Simulation summary

Task: estimate the DFT-r2SCAN result for Mg6GeO8 (No. 225) (-4.5% (001) biaxial strain) (remark: without LO-TO splitting).
Answer: highest-frequency Γ mode without LO–TO splitting 676 cm-1

Task: estimate the DFT-PBEsol result for InBN2 (No. 122).
Answer: frequency of the lowest Γ-point optical mode (negative values denote imaginary frequencies) 179.9 cm-1, average high-frequency dielectric constant 7.040 and n_∞ (orientational average) 2.653

Task: estimate the DFT-HSE06 result for CaAl2GaSi (No. 107).
Answer: frequency of the lowest Γ-point optical mode (negative values denote imaginary frequencies) 103.6 cm-1

Q: What does DFT-r2SCAN give for Cs2VI3F (No. 71)?
A: The total magnetic moment per atom is 0.43 μB per atom.

Q: What does DFT-PBEsol give for IrZnCuGa (No. 216)?
A: The average volume per atom is 13.3 A^3/atom.

Q: What does DFT-r2SCAN give for Au2CdSiS4 (No. 31) (at the lattice parameters of Au2ZnSiS4) (remark: without LO-TO splitting)?
A: The highest-frequency Γ mode without LO–TO splitting is 523 cm-1.

Task: estimate the DFT-r2SCAN result for CuAuIn2Te4 (No. 82).
Answer: formation enthalpy -0.33 eV atom⁻¹

Task: estimate the DFT-r2SCAN result for CdHgSeTe (No. 6) (uniaxially strained by +1.6% along [001]).
Answer: E_strain 0.998 meV per atom and tension-positive uniaxial stress 0.620 GPa

Task: estimate the GFN1-xTB (tight binding) result for SnSi6C (No. 6) (-0.75% (100) biaxial strain).
Answer: frequency of the lowest Γ-point optical mode (negative values denote imaginary frequencies) 33.37 cm-1

Q: What does DFT-HSE06 give for Au2Tl2I3Br5 (No. 1) (+1.5% (001) biaxial strain)?
A: The calculated E_gap is 1.09 eV.

Q: What does DFT-r2SCAN give for ordered ZnS0.25Se0.75 (No. 8)?
A: The frequency of the lowest Γ-point optical mode (negative values denote imaginary frequencies) is 58.03 cm-1, the average high-frequency dielectric constant is 6.160 and the n_∞ (orientational average) is 2.482.

Task: estimate the DFT (LDA) result for Ti3ZnAl2 (No. 123).
Answer: electronic density of states near the Fermi level (within about 0.2 eV) 0.865 states/eV per atom

Task: estimate the DFT-PBEsol result for Mg2SnGeN4 (No. 31) (remark: doubtful).
Answer: hole eff. mass (directional harmonic avg.) 0.639 m₀

Q: What does DFT-r2SCAN give for In2AlN3 (Cmc21)?
A: The average volume per atom is 13.6 A^3/atom.

Q: What does DFT-HSE06 give for Sc4GaC2Sb (P-6m2)?
A: The calculated E_gap is 0.00 eV.

Task: estimate the DFT-PBEsol result for cubic perovskite BaMoO3 (No. 221) (uniaxially strained by -2% along [111]).
Answer: average volume per atom 12.8 A^3/atom

Q: What does DFT-r2SCAN give for Sc4As3S (No. 65)?
A: The electronic density of states near the Fermi level (within about 0.2 eV) is 0.231 states/eV per atom.

Task: estimate the DFT-HSE06 result for LiSi2Sb3 (No. 44).
Answer: formation enthalpy 0.01 eV atom⁻¹

Task: estimate the r²SCAN+SOC result for HfZr5C3N3 (P3m1).
Answer: electronic density of states near the Fermi level (within about 0.4 eV) 0.237 states/eV per atom

Q: What does DFT-PBEsol give for ScPtPdIn (No. 216) (-2.4% (111) biaxial strain)?
A: The calculated E_gap is 0.00 eV.

Q: What does MACE-MPA-0 (machine-learned potential) give for CaHfO3 (Cmcm)?
A: The average volume per atom is 12.7 A^3/atom.

Task: estimate the DFT-HSE06 result for Ca5Sb2OTe (No. 123).
Answer: elastic stiffness c13 24.14 GPa, elastic stiffness c33 89.08 GPa, elastic stiffness c44 24.11 GPa, VRH Poisson's ratio 0.233, longitudinal sound velocity v_l (polycrystalline) 4.744 km s⁻¹ and v_t (polycrystal) 2.799 km s⁻¹

Q: What does DFT-r2SCAN give for NaAlAsH (No. 186) (uniaxially strained by -1% along [11-20])?
A: The lattice constant a is 3.982 Å, the c is 10.85 Å, the theoretical density is 2.826 g/cm³, the mean nearest-neighbour (NN) spacing is 2.048 Å, the minimum first-shell distance around Al is 1.658 Å and the longest Al–neighbour distance in the first coordination sphere is 1.658 Å.

Q: What does r²SCAN+SOC give for BaPbNb2O6 (No. 225) (under 7.5 GPa pressure)?
A: The electronic density of states near the Fermi level (within about 0.2 eV) is 0.372 states/eV per atom.